First-principles data

| Crystal | Space group | Functional | Result |
|---|---|---|---|
| RbLiCeCl6 | P-31c | r2SCAN+rVV10 | 4p orbital population per Rb atom (occupied states) 6.0; occupied Rb 4p band center relative to the valence band maximum -7.96 eV; 5d orbital population per Ce atom (occupied states) 2.0; 4f orbital population per Ce atom (occupied states) 0.9; occupied Ce 4f band center relative to the valence band maximum -0.51 eV; 3p orbital population per Cl atom (occupied states) 5.5 |
| As2O8SrTi | P-3, trigonal | r²SCAN | 3d orbital population per Ti atom (occupied states) 1.9; occupied Ti 3d band center relative to the valence band maximum -3.82 eV; 4s orbital population per As atom (occupied states) 0.5; occupied As 4s band center relative to the valence band maximum -8.45 eV; 4p orbital population per As atom (occupied states) 1.1; occupied As 4p band center relative to the valence band maximum -4.72 eV |
| AlC2Ta4Zn | P-6m2, hexagonal | r²SCAN | 2p orbital population per C atom (occupied states) 3.3; EF-referenced center of mass of the occupied C 2p partial DOS -5.33 eV |
| Br8Fe2H | C2/m, monoclinic | r2SCAN+U+rVV10 | 3d orbital population per Fe atom (occupied states) 6.0; occupied Fe 3d band center relative to the valence band maximum -5.41 eV; 1s orbital population per H atom (occupied states) 0.6; occupied H 1s band center relative to the valence band maximum -5.30 eV; 4p orbital population per Br atom (occupied states) 5.3; occupied Br 4p band center relative to the valence band maximum -1.59 eV |
| As2BiCa4 | I-42d, tetragonal | r2SCAN+rVV10 | 6s orbital population per Bi atom (occupied states) 1.8; EF-referenced center of mass of the occupied Bi 6s partial DOS -10.00 eV; 6p orbital population per Bi atom (occupied states) 4.7; EF-referenced center of mass of the occupied Bi 6p partial DOS -1.26 eV; 4s orbital population per As atom (occupied states) 1.8; EF-referenced center of mass of the occupied As 4s partial DOS -9.47 eV |
| C10H28Cl2N2O2S2 | P-1 | r2SCAN+rVV10 | 2p orbital population per N atom (occupied states) 3.9; occupied N 2p band center relative to the valence band maximum -7.33 eV; 3p orbital population per S atom (occupied states) 2.7; occupied S 3p band center relative to the valence band maximum -4.40 eV; 3p orbital population per Cl atom (occupied states) 5.7; occupied Cl 3p band center relative to the valence band maximum -0.80 eV |
| Cr5NaSe8 | C2/m, monoclinic | r²SCAN | 3d orbital population per Cr atom (occupied states) 4.7; occupied Cr 3d band center relative to the valence band maximum -2.40 eV; 4p orbital population per Se atom (occupied states) 4.6; occupied Se 4p band center relative to the valence band maximum -3.09 eV |
| Ge3NiPt4Sr2 | P-4m2, tetragonal | r²SCAN | 3d orbital population per Ni atom (occupied states) 8.8; EF-referenced center of mass of the occupied Ni 3d partial DOS -1.63 eV; 5d orbital population per Pt atom (occupied states) 9.1; EF-referenced center of mass of the occupied Pt 5d partial DOS -3.71 eV; 4s orbital population per Ge atom (occupied states) 1.5; EF-referenced center of mass of the occupied Ge 4s partial DOS -9.16 eV |
| Eu2Pt4AlSi3 | P-4m2 | r²SCAN | 3p orbital population per Al atom (occupied states) 2.0; EF-referenced center of mass of the occupied Al 3p partial DOS -3.79 eV; 3p orbital population per Si atom (occupied states) 2.8; EF-referenced center of mass of the occupied Si 3p partial DOS -3.96 eV |
| Bi2CuSr | I4/mmm, tetragonal | r2SCAN+rVV10 | 3d orbital population per Cu atom (occupied states) 9.8; EF-referenced center of mass of the occupied Cu 3d partial DOS -2.94 eV; 6s orbital population per Bi atom (occupied states) 1.8; EF-referenced center of mass of the occupied Bi 6s partial DOS -10.82 eV; 6p orbital population per Bi atom (occupied states) 3.9; EF-referenced center of mass of the occupied Bi 6p partial DOS -2.32 eV |
| Cu2La2Sn | Cmmm, orthorhombic | r²SCAN | 5d orbital population per La atom (occupied states) 2.3; EF-referenced center of mass of the occupied La 5d partial DOS -2.12 eV; 4f orbital population per La atom (occupied states) 0.2; EF-referenced center of mass of the occupied La 4f partial DOS -1.55 eV; 3d orbital population per Cu atom (occupied states) 9.7; EF-referenced center of mass of the occupied Cu 3d partial DOS -3.22 eV |
| Pd2PtAgB | P4/mmm | r²SCAN | 4d orbital population per Pd atom (occupied states) 9.3; EF-referenced center of mass of the occupied Pd 4d partial DOS -3.02 eV; 5d orbital population per Pt atom (occupied states) 9.0; EF-referenced center of mass of the occupied Pt 5d partial DOS -3.31 eV; 4d orbital population per Ag atom (occupied states) 9.9; EF-referenced center of mass of the occupied Ag 4d partial DOS -3.79 eV |
| TaNb3In2C2 | P3m1 | r²SCAN | 5p orbital population per In atom (occupied states) 2.2; EF-referenced center of mass of the occupied In 5p partial DOS -3.44 eV; 2p orbital population per C atom (occupied states) 3.2; EF-referenced center of mass of the occupied C 2p partial DOS -4.91 eV |
| antiperovskite La3InO | Pm-3m | r2SCAN+rVV10 | 5d orbital population per La atom (occupied states) 2.0; EF-referenced center of mass of the occupied La 5d partial DOS -1.86 eV; 4f orbital population per La atom (occupied states) 0.1; EF-referenced center of mass of the occupied La 4f partial DOS -2.29 eV; 5s orbital population per In atom (occupied states) 1.2; EF-referenced center of mass of the occupied In 5s partial DOS -5.41 eV |
| AlBr6Tl3 | Cmc21, orthorhombic | r2SCAN+rVV10 | 6s orbital population per Tl atom (occupied states) 1.9; occupied Tl 6s band center relative to the valence band maximum -3.29 eV; 6p orbital population per Tl atom (occupied states) 0.8; 3p orbital population per Al atom (occupied states) 1.5; 4p orbital population per Br atom (occupied states) 5.4; occupied Br 4p band center relative to the valence band maximum -1.89 eV |
| Br6LiTlZr | P-31c, trigonal | r2SCAN+rVV10 | 6s orbital population per Tl atom (occupied states) 2.0; occupied Tl 6s band center relative to the valence band maximum -3.45 eV; 6p orbital population per Tl atom (occupied states) 0.8; 4d orbital population per Zr atom (occupied states) 2.5; 4p orbital population per Br atom (occupied states) 5.4; occupied Br 4p band center relative to the valence band maximum -2.03 eV |